Calculated properties

crystal & space group & theory & remark & formation energy per atom [eV atom⁻¹] \\
\hline
Mg2CdO3 & C2/c & r2SCAN meta-GGA & - & -2.32 \\
HfSiGe2O8 & Cmm2 & DFT (PBEsol) & - & -2.34 \\
Ti3C2Al & P63/mmc & PET-OMAD-S (machine-learned potential) & - & -0.84 \\
CaPb2TeO6 & C2/m & HSE06 hybrid DFT & - & -1.53 \\
TaRh5 & Cmmm & r2SCAN+rVV10 & - & -0.42 \\
Sr2ZnTe2F2 & P-4m2 & DFT-LDA & doubtful: it includes the strain energy of another functional's geometry & -2.38 \\
Ta2SiC & P63/mmc & revTPSS & - & -0.64 \\
AuInSn & P2/m & HSE06 hybrid DFT & - & -0.05 \\
ordered SnS0.25Se0.25Te0.5 & Pmm2 & DFT-LDA & - & -0.36 \\
HfZr3O8 & I-42m & r2SCAN+rVV10 & - & -3.80 \\
YCuSSe & P3m1 & MS1 & - & -1.38 \\
FeIn2Si & P63/mmc & DFT (PBEsol) & - & 0.11 \\